Calculated properties

1. Zn<sub>2</sub>SiSe<sub>4</sub> in I-42d, tetragonal: HSE06 a-axis lattice constant 8.824 Å, c-axis lattice parameter 8.468 Å, density 4.783 g cm⁻³, average nearest-neighbour interatomic distance 2.332 Å, mean bond length at the Si site for 4-fold coordination 2.283 Å
2. SnMoTi in I4/mmm, tetragonal, neutral Sn vacancy defect (v<sub>Sn</sub>), 30-atom supercell: BLYP electronic DOS in a window of about ±0.4 eV centered on the Fermi energy 0.886 states/eV per atom
3. SnAg<sub>4</sub>Sr<sub>2</sub>Ge<sub>3</sub> in C222, orthorhombic, Li-for-Ag substitution (Li<sub>Ag</sub>) (site 1 of 3), 1 of 12 replaced: r²SCAN energy of substitution -0.39 eV
4. AuRh<sub>2</sub>Sc<sub>5</sub> in Fmmm, orthorhombic, neutral Sc antisite on the Rh site (Sc<sub>Rh</sub>), 32-atom supercell: HSE06 electronic DOS in a window of about ±0.4 eV centered on the Fermi energy 0.744 states/eV per atom
5. ZnAg<sub>4</sub>Sr in P-6m2, hexagonal, Cu-for-Ag substitution (Cu<sub>Ag</sub>) (8-fold site), 1 of 24 replaced: r²SCAN+rVV10 energy of substitution 0.25 eV
6. Sn<sub>3</sub>GaZn<sub>4</sub>Sr<sub>2</sub> in P-4m2, tetragonal, neutral Sr vacancy defect (v<sub>Sr</sub>), 30-atom supercell, elemental reference states: HSE06 (remark: doubtful: it includes the strain energy of another functional's geometry) formation energy 2.92 eV
7. RbFr<sub>5</sub>H<sub>2</sub>Cl<sub>4</sub> in Cm, monoclinic, pair arrangement: intermediate: r²SCAN (remark: doubtful: the reference from which the result counts may be unsound) pair binding energy (negative = bound) -0.070 eV
8. double perovskite ReCoBa<sub>2</sub>O<sub>6</sub>, Ta-for-Re substitution (Ta<sub>Re</sub>), 1 of 4 replaced: BLYP (remark: not the ground state) calculated ε(lowest unoccupied) − ε(highest occupied) 0.000 eV
9. GaNiFeNb in I-4m2, tetragonal, neutral Fe antisite on the Nb site (Fe<sub>Nb</sub>), 32-atom supercell: r²SCAN average outward displacement of the defect's nearest neighbors -0.055 Å, largest atomic shift in the host crystal 0.070 Å
10. SnGe<sub>4</sub> in Cm, monoclinic, neutral Ge vacancy defect (v<sub>Ge</sub>) (site 8 of 8), 30-atom supercell, Ge-rich conditions: LDA (remark: doubtful: it includes the strain energy of another functional's geometry) formation energy 2.04 eV
11. Hf6BGe2 in P31m, neutral Hf vacancy (11-fold site), 27-atom cell, from the pure elements: PET-OMat-S (machine-learned potential) formation energy 2.88 eV
12. GdPdAl in P-62m, (10-10) surface, 18.5 Å film: PBEsol total magnetic moment per atom 2.40 μB/atom